Calculations on polar o-HfO2 with 6.25% of the cations replaced by Y and 1.56% of the O sites left vacant as compensation (ε_xx = ε_yy = +2% referred to the polar phase's (111) plane, this phase's own lowest-energy orientation, one SQS realization, Hf30Y2O63) with r2SCAN+rVV10 yield an average AIM (Bader) charge of Y of 2.24 e, an average AIM (Bader) charge of Hf of 2.73 e and an average AIM (Bader) charge of O of -1.37 e.